Q: What does transition-state theory on r2SCAN+rVV10 give for the reaction O-[C3H9Si]* + AlH3(NMe3) → O-AlH2(NMe3)* + [C3H9Si]H (AlH3(NMe3) = trihydrido(trimethylamine)aluminium) at a full inhibitor layer of (dimethylamino)trimethylsilane (bound by SiMe3(NMe2) + H* → SiC3H9* + C2H7N; 2.8 per nm²) on a-SiO2 slab with 4.1 surface OH per nm² (1.45 nm² cell, gas at 10 Pa) (remark: not checked against measurements; one patch of a glass that a learned potential made; the slab has a lower form; with estimated vibrations)?
A: The log10 of the prefactor of the reaction from the adsorbed state in s⁻¹ at 250 °C is 11.3 and the common logarithm of the forward reaction rate coefficient (per second, from the adsorbed state) at 250 °C is 2.0.

Q: What does r2SCAN+rVV10 give for tricarbonyl(trimethylenemethane)ruthenium adsorbed on a full inhibitor layer of phenylphosphonic acid (bound by PhPO3H2 → PC6H6O3* + ½ H2; 4.5 per nm²), less one molecule per cell, on clean TiN(100) surface (1.78 nm² cell) (remark: not checked against measurements)?
A: The molecular ΔE_ads (negative for binding) is -0.60 eV.

Task: estimate the transition-state theory on HSE06-D3(BJ)//r2SCAN+rVV10 result for the reaction Cl* + Hf(MeCp)2Me(OMe) → Me* + Hf(MeCp)2Cl(OMe) (Hf(MeCp)2Me(OMe) = methoxo(methyl)bis(methylcyclopentadienyl)hafnium) on HfO2(-111) (monoclinic, chlorinated, terminal Cl 2.3/nm², bridging Cl 6.9/nm²) (1.31 nm² cell, gas at 10 Pa) (remark: r2SCAN+rVV10 missed its lab check on sticking probabilities; includes the strain of a crowded layer).
Answer: log10 of the net rate per site in s⁻¹ at 150 °C, ignoring competing reactions -14.0, log10 of the net rate per site in s⁻¹ at 250 °C, ignoring competing reactions -12.1, log10 of the net rate per site in s⁻¹ at 350 °C, ignoring competing reactions -10.8 and log10 of the net rate per site in s⁻¹ at 450 °C, ignoring competing reactions -9.9

Q: What does transition-state theory on optB88-vdW//r2SCAN+rVV10 give for the reaction Hf(NMe2)4 → C8H23HfN4* + H* (by C-H scission; Hf(NMe2)4 = tetrakis(dimethylamido)hafnium) at a full inhibitor layer of FC6H4NH2 (bound by FC6H4NH2 → C6H5NF* + ½ H2; 2.7 per nm²), less one molecule per cell, on bare W(110) (1.48 nm² cell, gas at 10 Pa) (remark: not checked against measurements; assumes that the H is carried off; with estimated vibrations)?
A: The log10 of the net rate per site in s⁻¹ at 150 °C, ignoring competing reactions is 3.7, the log10 of the net rate per site in s⁻¹ at 250 °C, ignoring competing reactions is 1.8 and the log10 of the net rate per site in s⁻¹ at 350 °C, ignoring competing reactions is 0.5.